DFT results

a free-standing (001) slab of polar orthorhombic (Pca21) HfO2 with 6 cation layers (polar axis c, 1×2 cell, with 2 × (OH⁻ added on the positive face and H⁺ added on the negative face), doped with 2 La for Hf and 1 O vacancy per 52 Å² cell, dopants in the outermost cation layer at the polarization's positive face) was studied in PBEsol on r2SCAN+rVV10 geometries (remark: the same calculation in r2SCAN+rVV10 missed its lab check; the doped film is only metastable with the dopants in the middle), where its energy of segregation from the slab's innermost layers (negative when energetically favourable) equals -0.819 eV per La.